Calculated properties

r2SCAN run on YPtSi2 [Immm] finished: nearest-neighbour spacing d(Si–Si) = 2.30 Å, shortest Pt–Si distance = 2.42 Å, shortest Y–Si distance = 2.92 Å